Simulation summary

* PbGe3SSe3 [No. 8]: HISS theoretical bandgap energy 0.63 eV
* InScFr2Cl6 (110) surface [No. 225], 7.7 Å slab: r2SCAN meta-GGA theoretical bandgap energy 3.84 eV
* PdRb2Br4Cl2 (101) surface [No. 139], 5.9 Å slab: sX-LDA theoretical bandgap energy 1.58 eV
* InNa5O4 [No. 59]: HISS theoretical bandgap energy 4.12 eV
* ZnCd4S5 [No. 82]: B1WC theoretical bandgap energy 2.12 eV
* CoSnMgF6 (11-20) surface [No. 149], 5.3 Å slab: HISS theoretical bandgap energy 5.94 eV
* Zn2AgBO4 [No. 23]: DFT-LDA theoretical bandgap energy 0.46 eV
* BiSn6Ni (110) surface [No. 12], 3.4 Å slab: HISS theoretical bandgap energy 0.00 eV
* Hf2PtS2Se4 [Cm]: vdW-DF2 theoretical bandgap energy 0.78 eV
* CoMn2O6 [No. 162], two-dimensional structure, 2 layers thick: HSE03 (remark: doubtful) theoretical bandgap energy 2.34 eV
* Mn5HfO6 [No. 174]: r2SCAN+rVV10 (remark: not the ground state) theoretical bandgap energy 0.00 eV
* Ga2In2N3As (11-20) surface [No. 156], 3.5 Å slab: HSE06 hybrid DFT theoretical bandgap energy 2.63 eV